Calculated properties

According to r²SCAN, PtCu2Sn8 (No. 12) has a N(EF) including spin-orbit coupling of 0.30 per eV per atom.
According to r²SCAN, MoGa (No. 129) has a mean atomic volume of 15.2 A^3/atom.